First-principles data

Task: estimate the rev-vdW-DF2 result for an ordered monolayer of the amine C12H27N (R-NH2 → RNH2*, R = dodecyl) on unmodified GaN (10-10) surface (Γ = 2.43 molecules nm⁻², 2/cell) (remark: not checked against measurements; protons moved, so the layer isn't quite the equation's product).
Answer: grafting energy per molecule from the vapour onto the ungrafted surface (favourable when negative) -2.76 eV and reaction energy per unit area relative to the uncoated surface and gas-phase molecules (negative = favorable) -6.7 eV/nm²

Q: What does rev-vdW-DF2 give for an ordered monolayer of the sulfonic acid C4H10O3S (R-SO3H → RSO3* + H*, R = butyl, H* on a surface anion) on bare tetragonal SrTiO3(001), SrO-ended (Γ = 2.2 molecules nm⁻², 2/cell) (remark: not checked against measurements)?
A: The grafting energy per molecule from the vapour onto the ungrafted surface (favourable when negative) is -3.20 eV and the reaction energy per unit area relative to the uncoated surface and gas-phase molecules (negative = favorable) is -7.0 eV/nm².

Q: What does rev-vdW-DF2 give for an ordered monolayer of the phosphonic acid C18H39O3P (R-PO(OH)2 → RPO3H* + ½ H2, R = octadecyl) on bare ZrN(100) (3.18 molecules per nm², 1 per cell) (remark: not checked against measurements)?
A: The grafting energy per molecule from the vapour onto the ungrafted surface (favourable when negative) is -5.24 eV, the reaction energy per unit area relative to the uncoated surface and gas-phase molecules (negative = favorable) is -16.7 eV/nm² and the φ (uncoated substrate) is 2.73 eV.

Task: estimate the r2SCAN+rVV10 on rev-vdW-DF2 geometries result for an ordered monolayer of the thiol C12H23F3S (R-SH → RS* + ½ H2, R = 12,12,12-trifluorododecyl) on unmodified TiN (100) surface (Γ = 4.48 molecules nm⁻², 2/cell) (remark: not checked against measurements).
Answer: grafting energy per molecule from the vapour onto the ungrafted surface (favourable when negative) -2.34 eV and φ (uncoated substrate) 2.78 eV